Simulation summary

rSCAN predicts that a sheet of ZrSSe [P3m1] (2 layers) (remark: doubtful) has an ionization potential of 6.06 eV.

PBE predicts that C substituting for N in TaMoN2 [P-3m1] (25% C) has a density of states within about 0.4 eV of the Fermi level of 0.329 states/eV per atom.

PBE gives a (11-20) slab of PtCoO2 delafossite (d_slab = 4.2 Å) a density of states within about 0.2 eV of the Fermi level of 0.848 states/eV per atom.

r²SCAN gives neutral phosphorus on the copper site in CuP2 [P21/c] (24-atom supercell) a mean outward shift of the defect site's first shell of neighbours of 0.126 Å and a largest shift of a host atom of 0.354 Å.

PBEsol predicts that YHf2Zr [P-6m2] has a lattice constant a of 3.242 Å, a lattice constant c of 10.34 Å, a density of 9.481 g/cm³, a mean distance to the nearest neighbour of 3.129 Å and a mean distance from Y to its 12 nearest neighbours of 3.266 Å.

PBE gives a (0 1 0) slab of RuIrGe2 [Pmn21] (d_slab = 11.8 Å) (remark: doubtful: it includes the strain energy of another functional's geometry) a surface energy of 2.07 J/m2.

WC predicts that a (1 1 0) slab of TaP [I41md] (d_slab = 5.9 Å) (remark: doubtful: it includes the strain energy of another functional's geometry) has a surface energy of 2.61 J/m2.

PBE gives a (3 1 1) slab of In [Fm-3m] (d_slab = 9.7 Å) a calculated band gap of 0.00 eV. As measured, bulk In (I4/mmm) has a band gap of 0 eV (a metal, no gap).